Calculations on electrons as charge carriers in scheelite-type NaO4Re with r²SCAN + spin-orbit coupling yield a highest power factor normalised by the relaxation time at 300 K of 7.2 ×10¹⁰ W/(m K² s), a highest power factor normalised by the relaxation time at 600 K of 13 ×10¹⁰ W/(m K² s) and a highest power factor normalised by the relaxation time at 900 K of 16 ×10¹⁰ W/(m K² s).
Calculations on hole-type charge carriers in BaO6Sb2 (P-31m) with HSE06 + spin-orbit coupling yield a highest power factor normalised by the relaxation time at 300 K of 32 ×10¹⁰ W/(m K² s), a highest power factor normalised by the relaxation time at 600 K of 36 ×10¹⁰ W/(m K² s) and a highest power factor normalised by the relaxation time at 900 K of 35 ×10¹⁰ W/(m K² s).
Calculations on hole-type charge carriers in S3Sc2 (Fddd) with HSE06 + spin-orbit coupling yield a (S²σ/τ)_max at T = 300 K subject to abs(S) ≥ 100 μV/K of 7.4 ×10¹⁰ W/(m K² s).
Calculations on holes in K2La2Ti3O10 (I4/mmm) with r²SCAN + spin-orbit coupling yield a highest power factor normalised by the relaxation time at 300 K of 25 ×10¹⁰ W/(m K² s), a highest power factor normalised by the relaxation time at 600 K of 37 ×10¹⁰ W/(m K² s) and a highest power factor normalised by the relaxation time at 900 K of 42 ×10¹⁰ W/(m K² s).